1. AlRuPdIn [F-43m, #216]: PET-OMat-S (machine-learned potential) average volume per atom 16 Å3/atom
2. ZrRuAl2 [F-43m]: SCAN E<sub>f</sub> -0.6 eV per atom
3. GaAsO<sub>3</sub> [R3m, #160]: PET-MAD-S 1.6 (machine-learned potential) lowest Γ-point phonon frequency excluding acoustic modes (imaginary reported as negative) 210.5 cm-1
4. K<sub>2</sub>CdSnS<sub>4</sub> [I-4, #82]: HISS+SOC computed E<sub>g</sub> 3.4 eV [observed: K2CdSnS4 (monoclinic): band gap 2.2 eV]